Simulation summary

According to HSE06 on r2SCAN+rVV10 geometries, an unsupported 8-cation-layer (001) slab cleaved from ferroelectric o-Hf0.5Zr0.5O2 (Pca21) (adsorbate-free, polar axis c, Hf and Zr ordered in alternate layers, +/− faces defined by the as-cleaved polarization) (remark: not checked against measurements) has a relative energy of the parent bulk polymorph, referenced to bulk monoclinic P21/c of 67.1 meV per cation. At the one-shot HSE06 on r2SCAN+rVV10 orbitals and geometries level, an unsupported 8-cation-layer (001) slab cleaved from ferroelectric o-ZrO2 (Pca21) (polar axis [001], no adsorbates, faces labeled by the initial (as-cut) polarization direction) (remark: not checked against measurements) shows a relative energy of the parent bulk polymorph, referenced to bulk monoclinic P21/c of 62.4 meV per cation. At the one-shot HSE06 on r2SCAN+rVV10 orbitals and geometries level, a free-standing (011) film of 8 cation layers cut from polar orthorhombic (Pca21) HfO2 (polar axis c, with 2 H2O taken up on each face per 37 Å² cell) (remark: not checked against measurements) shows a relative energy of the parent bulk polymorph, referenced to bulk monoclinic P21/c of 71.9 meV per cation.